Calculated properties

crystal, symmetry, system, functional, remark, result
orthorhombic RuB₂, No. 59, dilute Ru-site Ti (TiRu), r2SCAN meta-GGA, with a chemical potential of -0.94 eV for the replaced atom, E_sol relative to the pure solute element -1.93 eV
Zn0.625Pt0.375O, P63mc, random alloy, r2SCAN meta-GGA, "The cell didn't keep the structure that is given, since its atoms moved up to 1.5 Å from their sites, the atoms of one kind of site moved 0.52 Å together and it was strained by 6%, so its values are those of a distorted form", enthalpy of formation -0.98 eV/atom